Calculated properties

According to ωB97M-V//ωB97X-D3(BJ), gaseous H2SO4 (name: sulfuric acid) has an O(2p) character of the attached electron's orbital after anion fragmentation of 54 %, a S(3p) character of the attached electron's orbital after anion fragmentation of 19 %, a S(3s) character of the attached electron's orbital after anion fragmentation of 16 %, an excess-electron orbital weight outside the occupied shells of the isolated atoms (dissociated anion) of 11 % and an RMS radius of the excess-electron orbital in the fragmented anion of 1.6 Å.

According to ωB97M-V//ωB97X-D3(BJ), gaseous CF3CH2OH (name: 2,2,2-trifluoroethanol) (remark: the ion is at best metastable) has an O(2p) character of the attached electron's orbital after anion fragmentation of 36 %, a C(2p) character of the attached electron's orbital after anion fragmentation of 33 %, a H(1s) character of the attached electron's orbital after anion fragmentation of 14 %, a F(2p) character of the attached electron's orbital after anion fragmentation of 12 % and an RMS radius of the excess-electron orbital in the fragmented anion of 1.8 Å.

According to ωB97M-V//ωB97X-D3(BJ), gaseous n-C3F7OCH3 (name: heptafluoropropyl methyl ether) has an O(2p) character of the attached electron's orbital after anion fragmentation of 60 %, a C(2p) character of the attached electron's orbital after anion fragmentation of 24 %, a F(2p) character of the attached electron's orbital after anion fragmentation of 10 % and an RMS radius of the excess-electron orbital in the fragmented anion of 2.0 Å.

According to ωB97M-V//ωB97X-D3(BJ), gaseous AcOMe (name: methyl acetate) (remark: the ion is at best metastable) has an O(2p) character of the attached electron's orbital after anion fragmentation of 87 %, a C(2p) character of the attached electron's orbital after anion fragmentation of 9 % and an RMS radius of the excess-electron orbital in the fragmented anion of 1.3 Å.

According to ωB97M-V//ωB97X-D3(BJ), gaseous MeSO3H (name: methanesulfonic acid) has an O(2p) character of the attached electron's orbital after anion fragmentation of 62 %, a S(3p) character of the attached electron's orbital after anion fragmentation of 16 %, a S(3s) character of the attached electron's orbital after anion fragmentation of 12 %, an excess-electron orbital weight outside the occupied shells of the isolated atoms (dissociated anion) of 6 % and an RMS radius of the excess-electron orbital in the fragmented anion of 1.6 Å.

According to ωB97M-V//ωB97X-D3(BJ), gaseous i-C3F7OCH3 (name: heptafluoroisopropyl methyl ether) has an O(2p) character of the attached electron's orbital after anion fragmentation of 74 %, a C(2p) character of the attached electron's orbital after anion fragmentation of 9 %, a F(2p) character of the attached electron's orbital after anion fragmentation of 7 %, a C(2s) character of the attached electron's orbital after anion fragmentation of 6 % and an RMS radius of the excess-electron orbital in the fragmented anion of 1.4 Å.